Zn2HfO4 (Imma) by AK13 -> theoretical widest DOS gap near the Fermi level E$_{F}$ 3.297 eV, theoretical highest occupied to lowest unoccupied eigenvalue gap 3.297 eV
AuCu4 (C2/m), neutral Au vacancy, 30-atom cell, Au-rich by r2SCAN -> formation energy 1.54 eV
VGe2O6 (C2/c), (001) surface, 10.4 Å film by PBEsol -> net magnetization 0.11 Bohr magnetons per atom
MgMnAu$_{2}$, slab cut parallel to the (110) plane, about 9 Å thick, with zinc in place of the outermost magnesium by HSE06 -> largest local spin magnetic moment μ$_{spin}$ 4.630 μ_B